Calculated properties

beta-Si3N4, Pt substitutional on Si (Pt_Si), charge -3, spin 1/2, about C1 symmetry, nucleus: Si with 4 N at 1.66 to 1.77 Å, 3.26 Å from the atom with the most spin
functional: PBEsol on HSE06 geometries
remark: the isotropic part lacks core polarization
²⁹Si isotropic hyperfine coupling constant: 4.19 MHz
axial component b of the ²⁹Si hyperfine tensor (A∥ = a + 2b): -1.67 MHz

the reaction Ti(NH)Br* → Ti(HBr)N* on N/Ti-terminated TiN(100)
functional: optB88-vdW//rev-vdW-DF2
remark: the same calculation in rev-vdW-DF2 missed its lab check
activation energy from the adsorbed reactant: 3.09 eV

alpha-WB [I41/amd]
functional: RPBE//rev-vdW-DF2
remark: not checked against measurements
ΔHf(298 K), harmonic approximation: -0.374 eV atom⁻¹

zinc-blende GaP [F-43m], interstitial P, charge 0, spin 1/2, about Cs symmetry, nucleus: P with 4 Ga at 2.36 to 2.39 Å, 3.12 Å from the atom with the most spin, mean of 2 alike
functional: r2SCAN on HSE06 geometries
N↑ − N↓ in the atom's Voronoi cell: 0.024 electrons